Within HSE06-D3(BJ)//r2SCAN+rVV10, the etch step (*Si)2(*SiF)Si• + F2(g) → (*Si)2(*SiF)SiF + F(g) (the dangling bond taking F from F2) on Si(100)-(2×1) slab fully F-capped at the dimers, one F per dimer atom (1.18 nm² cell) (remark: not checked against measurements; other bonds change too; the path was followed in a higher electronic state) is found to have a reaction energy (from the separated reactants to the adsorbed products, before desorption) of -7.53 eV and a desorption energy of the gaseous product of 3.48 eV.

Within r2SCAN ΔSCF on r2SCAN+rVV10 geometries, an F atom (bonded to Si of the surface) of reacted SiF4 (split into F3Si (on O) and F (on Si)) on dried amorphous SiO$_2$ substrate with exposed, strained silicon sites and 1.4 × 10¹⁴ free OH groups per cm² (coverage 0.69 per nm²) (remark: not checked against measurements; one small patch, and a learned potential made the glass; the surface is metastable, as it has a lower form; other products may be lower) is found to have a core-level F 1s binding-energy shift (relative to F bonded to Si in gaseous SiF4) of -1.81 eV, an initial-state part of the F 1s shift (relative to F bonded to Si in gaseous SiF4) of -0.60 eV and a final-state (screening) part of the F 1s shift (relative to F bonded to Si in gaseous SiF4) of -1.21 eV.

An O atom (bonded to 2 In and 2 Zn; 2.40 Å from the defect) at interstitial H (charge -1; as H on metal; nearest metals Ga at 1.8 Å, Zn at 1.8 Å, Zn at 2.0 Å, Ga at 2.7 Å and In at 3.5 Å) in non-crystalline InGaZnO$_4$ formed by cooling at 270 kelvin per picosecond was studied in r2SCAN (remark: not checked against measurements; a learned potential made the glass; usually not the lowest form at this charge; without the cell's charged background, about 0.2 eV higher per unit of positive charge; with the core hole its sign may differ), where its initial-state O 1s binding-energy shift (relative to its element's mean in the defect-free film) equals -0.07 eV and its initial-state O 1s binding-energy shift (relative to the same atom without the defect) equals -0.19 eV.

Within ωB97M-V//PBE0-D3(BJ), the gas-phase reaction YCl3(OMe2) → YCl3 + Me2O (remark: not checked against measurements) is found to have a bond dissociation enthalpy at 298 K of 137.3 kJ/mol, a Gibbs energy of reaction at 298 K and 1 bar of 96 kJ/mol, a Gibbs energy of reaction at 500 K and 1 bar of 65 kJ/mol and a Gibbs energy of reaction at 700 K and 1 bar of 35 kJ/mol.

The reaction BuSH → SBu* + H* (by S-H scission, on the surface's metal atoms; BuSH = butanethiol) on Ru(0001), with a quarter layer of O in hcp hollows (2×2) (1.01 nm² cell) was studied in optB88-vdW//r2SCAN+rVV10 (remark: not checked against measurements), where its reaction energy (from the separated reactants to the adsorbed products, with the surface annealed) equals -2.12 eV.

Within r2SCAN ΔSCF on r2SCAN+rVV10 geometries, a C atom (bonded to 3 H and C) of intact adsorbed BuOH on hydroxylated monoclinic HfO2(-111), with 2.3 terminal OH and 2.3 bridging OH per nm² (coverage 0.76 per nm²) (remark: not checked against measurements) is found to have a core-level C 1s binding-energy shift (relative to C bonded to 3 H and C in gaseous BuOH) of -0.16 eV, an initial-state part of the C 1s shift (relative to C bonded to 3 H and C in gaseous BuOH) of 0.82 eV and a final-state (screening) part of the C 1s shift (relative to C bonded to 3 H and C in gaseous BuOH) of -0.98 eV.

Within transition-state theory on RPBE with PBEsol's prefactor, an Cu adatom at a close-packed step on Cu(100) with Ta at alternate step-edge sites (remark: the same calculation in r2SCAN+rVV10 missed its lab check on barriers; the added element's arrangement is assumed; the prefactor is assumed, and may be tenfold off; only a scale, as the barrier is under 3 kT) is found to have a rate per path of descending the step by exchange (400 °C) of 3.1e+11 s⁻¹.

Within r2SCAN+rVV10, SiMe3(NHSiMe3) adsorbed on fluorinated α-Al2O3(0001), with 15.3 bridging F per nm² (coverage 0.73 per nm², intact) (remark: not checked against measurements) is found to have an adsorption energy (negative if bound) of -0.46 eV.

Within ωB97M-V//r2SCAN+rVV10, bis(acetylacetonato)dioxomolybdenum adsorbed on β-Si$_3$N$_4$(0001) with surface group densities of 6.0 nm⁻² (OH) and 6.0 nm⁻² (NH) (1.50 nm² cell) (remark: not checked against measurements; the slab has a lower form) is found to have a molecular adsorption energy (negative if bound) of -1.38 eV.